First-principles data

crystal & symmetry & case & functional & remark & result \\
\hline
tetragonal CoNiAl$_2$ & P4/mmm & - & DFT-PBEsol & - & density of states within about 0.4 eV of the Fermi level 0.551 states/eV per atom \\
orthorhombic TiCoPt$_2$Al$_2$ & Amm2 & - & DFT-r2SCAN & - & density of states within about 0.4 eV of the Fermi level 0.521 states/eV per atom; spin polarisation near the Fermi level 12.87 %; largest spin moment on one atom 1.244 μB \\
orthorhombic Y$_2$AlSi$_2$ & Immm & Ga$_\text{Si}$ defect, 10% Ga substitution & r2SCAN+rVV10 & - & density of states within about 0.4 eV of the Fermi level 0.436 states/eV per atom \\
Cr3TaCN3 & P3m1 & Si substituting for C, 1 in 4 & DFT-PBEsol & - & density of states within about 0.4 eV of the Fermi level 0.496 states/eV per atom \\
orthorhombic PbSiGe$_2$ & Pmm2 & P$_\text{Si}$ defect, 12.5% P substitution & DFT-PBEsol & doubtful & density of states within about 0.4 eV of the Fermi level 0.160 states/eV per atom \\
orthorhombic W$_2$ReO$_9$ & Cmmm & - & DFT-PBEsol & - & density of states within about 0.4 eV of the Fermi level 0.137 states/eV per atom \\
monoclinic TiTaAl$_4$ & P2/m & - & DFT-r2SCAN & - & density of states within about 0.4 eV of the Fermi level 0.385 states/eV per atom \\
tetragonal CaCdBiF & P4/nmm & Se$_\text{Bi}$ defect, 1 in every 8 substituted & DFT-PBEsol & - & density of states within about 0.4 eV of the Fermi level 0.131 states/eV per atom \\
monoclinic Ti$_2$CoPtSi$_2$ & P2$_1$/m & - & DFT-PBEsol & - & density of states within about 0.4 eV of the Fermi level 0.656 states/eV per atom \\
tetragonal Ga$_3$SbS$_4$ & I4/mmm & - & DFT-PBEsol & - & density of states within about 0.4 eV of the Fermi level 0.381 states/eV per atom \\
Hf2GaSb3 & P-4m2 & - & DFT-PBEsol & - & density of states within about 0.4 eV of the Fermi level 0.366 states/eV per atom \\
trigonal Si$_2$CGe & P3m1 & - & DFT-PBE & - & density of states within about 0.4 eV of the Fermi level 0.172 states/eV per atom \\